crystal & space group & case & method & remark & lattice thermal conductivity suppression (1 − κL/κL,0) at 300 K [%] & thermal resistivity increment ΔW (300 K) [m K/kW] \\
\hline
3C-SiC & F-43m & P on Si's site, charge +1, no free-carrier scattering, 1e20 defects/cm³ & HSE06 (partly with r2SCAN force constants) + T-matrix and Boltzmann transport & the same calculation in r2SCAN missed its lab check on dopants that give free carriers; the defect's scattering is probably a little low & 5.2 & 0.10 \\